crystal & system & theory & remark & result \\
\hline
the reaction CO2* → CO* + O* on Si-terminated tetragonal MoSi2(112) precovered with 12.1 O per nm² & 1.24 nm² cell & r²SCAN+rVV10//rev-vdW-DF2 & the same calculation in rev-vdW-DF2 missed its lab check on clean surfaces' barriers; the layer has a lower arrangement that the search missed; the barrier may be too high, as the path starts above the reactants' lowest state; the surface itself rearranges; the layer rearranges into a higher form than its reference, and a lower one may exist; may include a further rebuilding of the surface & transition-state energy relative to the gas-phase reactant 0.60 eV \\
atomic H adsorbed on Al/Ni-terminated NiAl(110) precovered with 3.7 (Cp) per nm² & surface cell area 1.64 nm² & rev-vdW-DF2 & this method missed its lab check on clean surfaces; the clean surface's cell may differ in width & ΔE$_{ads}$ relative to the clean surface (positive = weaker adsorption) 0.02 eV \\
amorphous Si$_{3}$N$_{4}$ with surface NH$_{2}$ (4.3 nm⁻²) and NH (4.3 nm⁻²) & band of the antisymmetric N-H stretch of NH2 bonded to Si (the lower in wavenumber of 2 such; 2 modes per cell), cell area 1.2 nm² & DFT-PBEsol & one small patch, and a learned potential made the glass & d$_{avg}$ of the bonds involved in the stretching mode 1.024 Å \\
Ru(0001) (clean surface) & reaction [C4H7O]* + Ru(tmm)(CO)3 → [C4H7O]Ru(tmm)(CO)2* + CO (Ru(tmm)(CO)3 = tricarbonyl(trimethylenemethane)ruthenium) at a full inhibitor layer of butanal (bound by butanal → C4H7O* + ½ H2; 3.8 per nm²), less one molecule per cell,, 1.57 nm² supercell, gas pressure 10 Pa & transition-state theory on rev-vdW-DF2//r²SCAN+rVV10 & not checked against measurements; from a constrained structure, not a true saddle; the separated products may be too high; with estimated vibrations & log10 of the net turnover frequency in s⁻¹ at 150 °C, neglecting competing reactions -0.1; log10 of the net turnover frequency in s⁻¹ at 250 °C, neglecting competing reactions 0.0; log10 of the net turnover frequency in s⁻¹ at 350 °C, neglecting competing reactions 0.1 \\